Simulation summary

RuCo2GeSi2 (P4mm, No. 99) was studied in PBEsol, where its ΔEf equals -0.4 eV per atom.